Computed values

compound	symmetry	functional	onset of direct absorption at 1 per μm [eV]	calculated onset above band gap [eV]	onset of direct absorption at 10 per μm [eV]	direct absorption at 589 nm [per μm]	efficiency of an ideal solar cell 0.5 μm thick by direct absorption [%]
PbZrO3	Imma	r2SCAN shifted to the HSE06 gap + spin-orbit coupling	3.04	0.23	4.02	0.00	3.7
SnNb(PO4)3	R3c	r2SCAN shifted to the HSE06 gap	4.81	0.11	5.11	0.00	0.0